First-principles data

| Crystal | Symmetry | System | Theory | Remark | Result | measured |
|---|---|---|---|---|---|---|
| orthorhombic AlIn<sub>2</sub>NAs<sub>2</sub>(100) | No. 44 | 5.8 Å thick film | DFT (PBEsol) | - | ionization energy 4.71 eV | - |
| monoclinic ZnBe<sub>5</sub>O<sub>6</sub> | No. 8 | - | PBE+D3(BJ) | - | volume 7.6 Å3/atom | - |
| B1 RbBr(110) | - | 4.8 Å thick film | DFT (PBEsol) | - | calculated lowest direct band-gap energy E<sub>dir</sub> 4.134 eV | bulk RbBr (rocksalt, Fm-3m): band gap = 7.4 eV |
| orthorhombic PtCoFe<sub>2</sub>(001) | No. 63 | 6.1 Å thick film | DFT (PBEsol) | - | ⟨d<sub>NN</sub>⟩ 2.449 Å; slab thickness d between the centres of the outermost atoms 4.252 Å; shortest interatomic contact 2.329 Å | - |
| tetragonal PdPtSi | No. 119 | cobalt incorporated on the platinum sublattice (Co<sub>Pt</sub>), 1/8 substitution | DFT (PBEsol) | - | DOS near E<sub>F</sub> (about ±0.4 eV) 0.375 states/eV per atom | - |
| A15 GaMo<sub>3</sub> | - | - | PW91 | - | DOS near E<sub>F</sub> (about ±0.4 eV) 0.447 states/eV per atom | - |
| tetragonal Al<sub>2</sub>NiTa | No. 119 | - | PET-OMat-S (machine-learned potential) | - | softest optical mode frequency at q = 0 (negative if unstable) 131.4 cm^-1 | - |
| PbSe | - | (110) film, about 9 Å thick, with Sn for the outermost Pb | DFT (PBEsol) | - | ionization energy 4.95 eV | - |
| beta-Si<sub>3</sub>N<sub>4</sub> | No. 176 | neutral nitrogen vacancy (V<sub>N</sub>) (site 1 of 2), 28-atom simulation cell, Si-rich chemical potentials | DFT (PBEsol) | doubtful: it includes the strain energy of another functional's geometry | E<sub>f</sub> 3.66 eV | - |
| InScAl2O6 | R3 | - | r2SCAN meta-GGA | - | calculated E<sub>gap</sub> 4.16 eV | - |
| 1T-HfS<sub>2</sub> | No. 164 | two-dimensional (2D) nanosheet, number of layers: 4 | PBE+D3(BJ) | - | ionization energy 6.31 eV | - |
| trigonal SbTe | No. 164 | bismuth incorporated on the antimony sublattice (Bi<sub>Sb</sub>) (site 3 of 3), with 16.7% bismuth | DFT-LDA | - | calculated E<sub>LUMO</sub> − E<sub>HOMO</sub> 0.000 eV | - |